First-principles data

HfZrTi6Mn4 [I4/mmm, No. 139] by r2SCAN (remark: doubtful: the average over energy may be far from the value at the Fermi level itself, and can even change the other way) => near-Fermi-level density of states (DOS, window half-width ≈ 0.4 eV) 1.108 states/eV per atom
V11Ir [Immm, No. 71] by r²SCAN+rVV10 => near-Fermi-level density of states (DOS, window half-width ≈ 0.4 eV) 1.186 states/eV per atom